Calculated properties

Q: What does DFT-r2SCAN give for MgZr₂Ir₂ (space group #71)?
A: The average partial charge on magnesium by Bader partitioning is 1.54 e, the average partial charge on zirconium by Bader partitioning is 1.58 e and the average partial charge on iridium by Bader partitioning is -2.35 e.

Task: estimate the DFT-r2SCAN result for ordered TiIn₀.₇₅Al₀.₂₅ (space group #123).
Answer: average partial charge on titanium by Bader partitioning 0.82 e, average partial charge on indium by Bader partitioning -0.83 e and average partial charge on aluminum by Bader partitioning -0.79 e

Q: What does r²SCAN+rVV10 give for tantalum nickel selenide (space group #63)?
A: The average partial charge on nickel by Bader partitioning is 0.06 e, the average partial charge on tantalum by Bader partitioning is 1.81 e and the average partial charge on selenium by Bader partitioning is -0.73 e.

Q: What does DFT-r2SCAN give for TiCuAl₂ (space group #123)?
A: The average partial charge on titanium by Bader partitioning is 1.03 e, the average partial charge on copper by Bader partitioning is -1.21 e and the average partial charge on aluminum by Bader partitioning is 0.09 e.

Task: estimate the r²SCAN+rVV10 result for Y₅ZrSb₆ (space group #12).
Answer: average partial charge on yttrium by Bader partitioning 1.71 e, average partial charge on zirconium by Bader partitioning 1.62 e and average partial charge on antimony by Bader partitioning -1.70 e

Q: What does DFT-r2SCAN give for Cr₂Ni₆Ru (space group #12)?
A: The average partial charge on chromium by Bader partitioning is 0.79 e, the average partial charge on nickel by Bader partitioning is -0.20 e and the average partial charge on ruthenium by Bader partitioning is -0.41 e.

Task: estimate the r²SCAN+rVV10 result for Cs₃Eu₄Cl₁₂ (space group #204).
Answer: average partial charge on cesium by Bader partitioning 0.89 e, average partial charge on europium by Bader partitioning 1.73 e and average partial charge on chlorine by Bader partitioning -0.80 e

Q: What does DFT-r2SCAN give for ZnBeSi2N4 (space group I-4)?
A: The average partial charge on zinc by Bader partitioning is 1.11 e, the average partial charge on beryllium by Bader partitioning is 1.73 e, the average partial charge on silicon by Bader partitioning is 3.16 e and the average partial charge on nitrogen by Bader partitioning is -2.29 e.

Task: estimate the r²SCAN+rVV10 result for Rb₄TeI₇ (space group #12).
Answer: average partial charge on rubidium by Bader partitioning 0.84 e, average partial charge on tellurium by Bader partitioning 0.24 e and average partial charge on iodine by Bader partitioning -0.51 e

Q: What does DFT-r2SCAN give for MnNi₄Ga (space group #12)?
A: The average partial charge on manganese by Bader partitioning is 0.65 e, the average partial charge on nickel by Bader partitioning is -0.23 e and the average partial charge on gallium by Bader partitioning is 0.28 e.

Task: estimate the DFT-r2SCAN result for Sc2FeNiGa4 (space group Amm2).
Answer: average partial charge on scandium by Bader partitioning 1.54 e, average partial charge on iron by Bader partitioning -0.50 e, average partial charge on nickel by Bader partitioning -0.84 e and average partial charge on gallium by Bader partitioning -0.44 e

Task: estimate the DFT-r2SCAN result for Ga₄Al₂O₉ (space group #165).
Answer: average partial charge on gallium by Bader partitioning 2.01 e, average partial charge on aluminum by Bader partitioning 2.59 e and average partial charge on oxygen by Bader partitioning -1.47 e

Task: estimate the DFT-r2SCAN result for La₈PtIn₂ (space group #12).
Answer: average partial charge on lanthanum by Bader partitioning 0.73 e, average partial charge on platinum by Bader partitioning -2.33 e and average partial charge on indium by Bader partitioning -1.75 e

Task: estimate the DFT-r2SCAN result for Tb₂Pt₇In₁₆ (space group #65).
Answer: average partial charge on terbium by Bader partitioning 1.57 e, average partial charge on platinum by Bader partitioning -1.42 e and average partial charge on indium by Bader partitioning 0.43 e

Q: What does DFT-r2SCAN give for lead hexafluorozirconate (space group #225)?
A: The average partial charge on lead by Bader partitioning is 1.70 e, the average partial charge on zirconium by Bader partitioning is 2.90 e and the average partial charge on fluorine by Bader partitioning is -0.77 e.

Q: What does DFT-r2SCAN give for Ti12Sn3Bi (space group Pmmm)?
A: The average partial charge on titanium by Bader partitioning is 0.58 e, the average partial charge on tin by Bader partitioning is -1.79 e and the average partial charge on bismuth by Bader partitioning is -1.64 e.